{"compound": "tetragonal BaSnF4", "system": "indium substituting for tin, site fraction 1/4", "method": "r²SCAN+D3(BJ)", "lattice constant a [Å]": 4.306, "lattice constant c [Å]": 10.85, "mean distance from the doped site to its 5 nearest neighbours [Å]": 2.185, "change in volume per atom [%]": -0.462}